DFT results

Q: What does DFT-HSE06 give for an O atom (bonded to 2 Si at 1.60 to 1.65 Å with an angle of 129°; 3.4 Å from the defect's centre; 1.4 Å into the amorphous SiO2 from the interface) at a Si dangling bond (backed by three Si, a model of the Pb1 centre) (charge -1; 0.4 Å into the Si from the interface) in a stack of SiO2 on (001) silicon (remark: one small model of the interface)?
A: The IAO partial charge on O in the ground state is -0.92 e.